DFT-r2SCAN gives a Be<sub>Ga</sub> center in gallium antimonide (defect charge -1, local symmetry Td) a mean distance from Be to 4 Sb neighbours (for the defect's Be, 64-site cell, one k-point) of 2.487 Å and a net spin moment of 0 μB.